| compound | method | remark | log10 k_des(200 °C) in s⁻¹ | log10 k_des(300 °C) in s⁻¹ | log10 k_des(400 °C) in s⁻¹ |
|---|---|---|---|---|---|
| NO adsorbed on Mo(111) | detailed balance with unit sticking on RPBE//rev-vdW-DF2 | the same calculation in rev-vdW-DF2 missed its lab check on binding energies | -11.4 | -6.5 | -3.0 |
| MoO₂Br₂ on tetragonal MoSi₂(112) with Si termination | detailed balance with unit sticking on rev-vdW-DF2 | this method missed its lab check on binding energies; some starts fell apart, so it may be short-lived | -13.5 | -8.0 | -4.2 |
| cyclo[CH(CH₂CH₃)CH₂CH₂CH₂CH₂](ads) on Ru(101̄5) | detailed balance with unit sticking on optB88-vdW//rev-vdW-DF2 | the same calculation in rev-vdW-DF2 missed its lab check on binding energies | 5.3 | 7.4 | 8.8 |